{"compound": "ScSe", "space_group": "P6_3/mmc", "method": "r²SCAN", "interband ε2 (3 eV)": 2.1, "interband ε2 (5 eV)": 7.3}
{"compound": "Ir5La2P3", "space_group": "Ibam", "method": "r²SCAN", "reflectance (450 nm) [%]": 40, "reflectance (550 nm) [%]": 48, "reflectance (633 nm) [%]": 51, "reflectance (650 nm) [%]": 52}
{"compound": "CI12Zr6", "space_group": "R-3", "method": "r2SCAN+SOC", "valence spin splitting [meV]": 0.00, "valence spin splitting coefficient α [eV Å]": 0.00, "conduction spin splitting [meV]": 0.00, "conduction spin splitting coefficient α [eV Å]": 0.00}
{"compound": "Pd8P2S", "space_group": "C2/m", "method": "r²SCAN", "mean Bader charge (Pd) [e]": 0.03, "mean Bader charge (P) [e]": 0.10, "mean Bader charge (S) [e]": -0.46}